Compound & Space group & Case & Functional & Remark & Result \\
\hline
tetragonal Tl$_2$ZnF$_4$ & I4/mmm & - & HLE16 & - & mean electron effective mass 0.63 electron masses \\
monoclinic Co$_2$Pd$_3$Ni$_3$ & Cm & - & PBEsol & - & lattice constant a 10.96 Å; lattice constant b 2.619 Å; lattice constant c 8.607 Å \\
tetragonal CaCo$_4$P$_2$ & P4$_2$/mnm & neutral vacant phosphorus site, 28-atom supercell & PBEsol+DMFT & doubtful: the result may owe much to the strain of another method's geometry & largest lasting moment of a d shell in the paramagnet 0.524 μB; largest instantaneous moment of a d shell 1.495 μB \\
tetragonal LaZrSi & P4/nmm & (100) surface, 6.4 Å thick & r²SCAN & - & calculated band gap 0.00 eV \\
monoclinic Ga$_5$Al$_3$As$_7$Sb & Pm & - & HSE06 & - & calculated widest gap near the Fermi level 1.136 eV; calculated gap between filled and empty levels 1.136 eV \\
hexagonal SrCuAs & P6$_3$/mmc & (11$\bar{2}$0) surface, 6.3 Å thick & HSE06 & - & calculated band gap 0.86 eV \\
rhombohedral ZrInSeS & R3m & - & HSE06 & doubtful: it includes the strain energy of another functional's geometry & formation energy -1.17 eV per atom \\
monoclinic GeSb$_2$SeTe$_3$ & Pm & selenium-site phosphorus (3-fold site), 1-in-4 replacement & LDA & doubtful: it includes the strain energy of another functional's geometry & substitution energy 0.91 eV \\
tetragonal Nb$_2$PdSi$_2$ & P4/mbm & (100) surface, 9.6 Å thick & r²SCAN+SOC & doubtful: it includes the strain energy of another functional's geometry & surface energy 2.45 J/m² \\
orthorhombic Y$_5$Rh$_2$Pt & Fmmm & neutral vacant yttrium site (4-fold site), 32-atom supercell & PBEsol & - & density of states within about 0.4 eV of the Fermi level 0.823 states/eV per atom \\
Cu2SiS3 & Fdd2 & I substituting for S (site 3 of 3), 1 in 12 & vdW-DF2 & - & net spin moment of the cell 1 μB; largest spin moment on one atom 0.146 μB \\
monoclinic FeAs$_4$ & C2/m & (110) surface, 10.5 Å thick & OFR2 & - & work function 4.78 eV \\
In4GaTe3Se2 & Cm & neutral Se vacancy (next to 3 Ga and 3 In), 30-atom cell, from the pure elements & r²SCAN & doubtful: it includes the strain energy of another functional's geometry & formation energy 1.36 eV \\
Sn6Te2Se3 & C2 & - & PET-OMAD-S (machine-learned potential) & - & volume 27.7 Å³ per atom \\
monoclinic Sn$_2$GeTe$_2$Se$_2$ & C2/m & - & r²SCAN & - & density of states within about 0.4 eV of the Fermi level 0.359 states/eV per atom; shear modulus (Hill average) 16.89 GPa; Young's modulus (Hill average) 45.18 GPa; highest zone-centre vibration of the computed cell 179.9 cm⁻¹; energy of mixing from Sn2GeTe4 and Sn2GeSe4 in the C2/m structure 23.15 meV/atom; Poisson's ratio (Hill average) 0.338 \\
Ru3Ir & P-6m2 & - & r²SCAN-L & - & density of states within about 0.4 eV of the Fermi level 0.869 states/eV per atom \\